Calculations on a Zn atom (bonded to 4 O; 3.83 Å from the defect) at an O vacancy holding two H (charge +2; as one H on metal and a hydroxyl; the missing O was bonded to 1 In, 1 Ga and 1 Zn; nearest metals Zn at 1.9 Å, Ga at 2.0 Å, In at 2.5 Å, Ga at 2.7 Å and Ga at 3.1 Å) in amorphous InGaZnO4 (a-InGaZnO4) with HSE06 on r²SCAN geometries (remark: such values missed their lab check; a learned potential made the glass) yield a ⁶⁷Zn quadrupole coupling C_Q (eQV_zz/h) of 21.1 MHz.
With RPBE on r²SCAN geometries, we obtain for the recoil ejection of SiCl from the surface of Si(111) with singly terminated top-layer atoms (2.6 per nm² carrying Cl instead of H, any others keeping H) (recoil group: whole SiCl, direction: outward normal, Si-Si bonds to surface: 3, depth of group's Si below highest atom: 2.08 Å, cell: 1.15 nm², temperature: 0 K) (remark: the same calculation in r2SCAN missed its lab check on differences between elements' cohesive energies) an energy cost of removing a neutral SiCl group with both fragment and surface held rigid of 5.34 eV.
Calculations on a single ruthenium adatom at the Ge-substituted A step (square microfacet) of Ru(0001), Ge in every third edge site with r²SCAN+rVV10 (remark: this method missed its lab check on barriers; functionals disagree on its spin; the slab's magnetism may be an artefact; the added element's arrangement is assumed) yield an edge-diffusion activation barrier at the lower step edge (hop mechanism) of 1.312 eV, an excess energy of the hop-down transition state over the terrace-hop transition state of 0.577 eV and an Ehrlich-Schwoebel (ES) barrier, exchange mechanism, as descent saddle minus terrace saddle of 0.094 eV.
Calculations on Mo on In's site in bixbyite In2O3 (space group Ia-3) (C2-symmetric In site, charge +3, no free-carrier scattering) with r²SCAN + T-matrix and Boltzmann transport (remark: this method missed its lab check on dopants that give free carriers; the defect's scattering is probably a little low) yield a defect concentration at which κ_latt(300 K) is 10% below its defect-free value of 4.3e+19 per cm³ and a defect concentration at which κ_latt(300 K) is 50% below its defect-free value of 8.4e+20 per cm³.